DFT results

quartz (silica) [P3₂21], (Al_{Si} + Ge_{Si}) complex, charge 0, spin 1/2, about C1 symmetry, nucleus: Si with 4 O at 1.60 to 1.62 Å, 3.89 Å from the atom with the most spin / PBEsol on HSE06 geometries (remark: HSE06, which gave the structure, may spread the hole too far; the isotropic part lacks core polarization) / isotropic ²⁹Si hyperfine coupling a: 9.92 MHz / axial ²⁹Si hyperfine coupling b (A∥ = a + 2b): -0.62 MHz
the reaction CHNH2* → CNH2* + H* on Mo(110) / r2SCAN+rVV10//rev-vdW-DF2 (remark: the same calculation in rev-vdW-DF2 missed its lab check) / activation barrier from the adsorbed reactant: 0.35 eV